With r²SCAN, we obtain for Mg-doped 3C-SiC (F-43m) with 6.25% of the Si sites substituted (3.0×10²¹ cm⁻³) (periodic neutral impurities, r2SCAN lattice of the undoped host, spin-orbit coupling neglected) (remark: not checked against measurements; its carriers are neither clearly free nor bound) a shift of the conduction band edge on doping (aligned at the host's cores) of 0.197 eV, a spectral weight kept by the conduction band edge of 96 %, a share of the conduction band edge on Mg of 1.7 % and a spin splitting of the conduction band edge (minority minus majority) of 0.028 eV.